DFT results

Crystal; Symmetry; System; Method; Remark; Result
rutile GeO2; P42/mnm, no. 136; (Vac_O + N_O) complex, charge +2, spin 1/2, about C2v symmetry, nucleus: Ge with 4 O at 1.76 to 1.88 Å and 1 N at 1.86 Å, 1.86 Å from the atom with the most spin, mean of 2 alike; r2SCAN on HSE06 geometries; -; "CQ(⁷³Ge) 42.4 MHz; spin-up minus spin-down electron count in the atom's Voronoi cell -0.013 electrons"
α-quartz SiO2; -; (Ge_Si + C_O) complex, charge -1, spin 1/2, about C1 symmetry, nucleus: Ge with 3 O at 1.78 Å and 1 C at 1.82 Å, part of the defect, 1.82 Å from the atom with the most spin; r2SCAN on HSE06 geometries; -; "CQ(⁷³Ge) 72.9 MHz; spin-up minus spin-down electron count in the atom's Voronoi cell 0.031 electrons"
wurtzite GaN; P63mc; Ge on N's site, charge +1, spin 1, about C3v symmetry, nucleus: Ge with 4 Ga at 2.26 to 2.35 Å, part of the defect and with the most spin; DD-PBE0 on HSE06 geometries; -; "CQ(⁷³Ge) 125 MHz; spin-up minus spin-down electron count in the atom's Voronoi cell 0.798 electrons"
corundum (Al2O3); -; (Vac_Al + Ge_Al) complex, charge +1, spin 3/2, about C3 symmetry, nucleus: Ge with 6 O at 1.86 to 1.94 Å, part of the defect, 3.82 Å from the atom with the most spin; DD-PBE0 on HSE06 geometries; "a state with opposed spins is lower; the ground state is unsure"; "CQ(⁷³Ge) -6.37 MHz; spin-up minus spin-down electron count in the atom's Voronoi cell 0.000 electrons"
beta-Si3N4; P63/m; Ge on Si's site next to a vacancy of N, charge 0, spin 1/2, on the N site with 3 Si at a mean 1.73 Å, about Cs symmetry, nucleus: Ge with 3 N at 1.90 to 1.95 Å, part of the defect, 2.71 Å from the atom with the most spin; DD-PBE0 on HSE06 geometries; -; "CQ(⁷³Ge) 31.1 MHz; spin-up minus spin-down electron count in the atom's Voronoi cell 0.090 electrons"
monoclinic Ga2O3; -; (Vac_Ga + Ge_Ga) complex, charge 0, spin 1, on the Ga site with 4 O at a mean 1.84 Å and the Ga site with 4 O at a mean 1.84 Å, about C2h symmetry, nucleus: Ge with 6 O at 1.90 to 1.93 Å, part of the defect, 3.72 Å from the atom with the most spin; HSE; -; "CQ(⁷³Ge) -14.0 MHz; quadrupole asymmetry parameter 0.73; spin-up minus spin-down electron count in the atom's Voronoi cell 0.000 electrons"
anatase (TiO2); -; Ge_Ti, charge +1, spin 1/2, about Cs symmetry, nucleus: Ge with 6 O at 1.83 to 1.97 Å, part of the defect, 1.97 Å from the atom with the most spin; HSE; -; "CQ(⁷³Ge) 14.5 MHz; quadrupole asymmetry parameter 0.88; spin-up minus spin-down electron count in the atom's Voronoi cell -0.008 electrons; Ns↑ − Ns↓ in the atom's PAW sphere -0.003 electrons; p-projected spin magnetization within the atom's PAW sphere -0.007 electrons; d-projected spin magnetization within the atom's PAW sphere -0.002 electrons"